{"formula": "alpha-WP2", "case": "+3% uniaxial deformation along [010]", "xc": "PET-MAD-S 1.6 (machine-learned potential)", "strain energy Es [meV atom⁻¹]": 8.649, "uniaxial stress (tension positive) [GPa]": 5.829}
{"formula": "HfSnGe2O8", "sg": "I-4, No. 82", "case": "-0.8% uniaxial deformation along [001]", "xc": "SevenNet-l3i5 (machine-learned potential)", "strain energy Es [meV atom⁻¹]": 0.394, "uniaxial stress (tension positive) [GPa]": -1.482}
{"formula": "CuInIr4O8", "sg": "F-43m, No. 216", "case": "+2.4% uniaxial deformation along [110]", "xc": "MACE-MPA-0 (machine-learned potential)", "strain energy Es [meV atom⁻¹]": 0.863, "uniaxial stress (tension positive) [GPa]": 0.997}
{"formula": "zinc-blende InP", "case": "biaxially strained by +3% in the (001) plane", "xc": "GFN1-xTB (tight binding)", "strain energy Es [meV atom⁻¹]": 11.19, "average in-plane stress (σxx + σyy)/2 (tensile > 0) [GPa]": 2.239}
{"formula": "Tl4Ga4SSe7", "sg": "Pm, No. 6", "case": "biaxially strained by +3% in the (001) plane", "xc": "r2SCAN+rVV10", "strain energy Es [meV atom⁻¹]": 11.89, "average in-plane stress (σxx + σyy)/2 (tensile > 0) [GPa]": 2.189}
{"formula": "CoNi4Si10", "sg": "Immm, No. 71", "case": "biaxially strained by +2.4% in the (001) plane", "xc": "GFN1-xTB (tight binding)", "strain energy Es [meV atom⁻¹]": 6.756, "average in-plane stress (σxx + σyy)/2 (tensile > 0) [GPa]": 2.611}
{"formula": "CoCu2", "sg": "I4/mmm, No. 139", "case": "biaxially strained by -1% in the (110) plane", "xc": "MEAM (force field)", "strain energy Es [meV atom⁻¹]": 1.444, "average in-plane stress (σxx + σyy)/2 (tensile > 0) [GPa]": -1.849}
{"formula": "Mg4Zn3O7", "sg": "Cm, No. 8", "case": "-3% uniaxial deformation along [001]", "xc": "rigid-ion Morse (force field)", "strain energy Es [meV atom⁻¹]": 7.298, "uniaxial stress (tension positive) [GPa]": -8.160}
{"formula": "Li2PNO2", "sg": "Cmc21", "case": "+3% biaxial strain in the (010) plane, other dimensions held", "xc": "SevenNet-0 (machine-learned potential)", "strain energy Es [meV atom⁻¹]": 10.61, "average in-plane stress (σxx + σyy)/2 (tensile > 0) [GPa]": 5.395}
{"formula": "LiNbS2", "sg": "P-6m2, No. 187", "case": "biaxially strained by -1% in the (0001) plane", "xc": "SevenNet-0 (machine-learned potential)", "strain energy Es [meV atom⁻¹]": 0.998, "average in-plane stress (σxx + σyy)/2 (tensile > 0) [GPa]": -1.020}
{"formula": "Ag2In", "sg": "Pmm2, No. 25", "case": "biaxially strained by -1.2% in the (100) plane", "xc": "PET-OMAD-S (machine-learned potential)", "strain energy Es [meV atom⁻¹]": 1.606, "average in-plane stress (σxx + σyy)/2 (tensile > 0) [GPa]": -1.091}
{"formula": "RuNiGeSi", "sg": "P21", "case": "+1% uniaxial strain along [010]", "xc": "GGA-PBEsol", "strain energy Es [meV atom⁻¹]": 0.731, "uniaxial stress (tension positive) [GPa]": 1.892}
{"formula": "Hf2ZrSe6", "sg": "P-3m1", "case": "+0.8% biaxial strain in the (0001) plane", "xc": "rev-vdW-DF2", "strain energy Es [meV atom⁻¹]": 1.407, "average in-plane stress (σxx + σyy)/2 (tensile > 0) [GPa]": 1.084}
{"formula": "Mo5B6", "sg": "Cmmm, No. 65", "case": "(001) plane strained biaxially by +3%, remaining dimensions unchanged", "xc": "GGA-PBEsol", "strain energy Es [meV atom⁻¹]": 39.53, "average in-plane stress (σxx + σyy)/2 (tensile > 0) [GPa]": 20.17}
{"formula": "SrSc2HfO6", "sg": "Imm2, No. 44", "case": "biaxially strained by -1.5% in the (001) plane", "xc": "MACE-MPA-0+D3(BJ) (machine-learned potential)", "strain energy Es [meV atom⁻¹]": 3.893, "average in-plane stress (σxx + σyy)/2 (tensile > 0) [GPa]": -3.340}
{"formula": "Ga3AlP3As", "sg": "Cm, No. 8", "case": "+1.5% uniaxial deformation along [010]", "xc": "MACE-MPA-0 (machine-learned potential)", "strain energy Es [meV atom⁻¹]": 1.664, "uniaxial stress (tension positive) [GPa]": 1.647}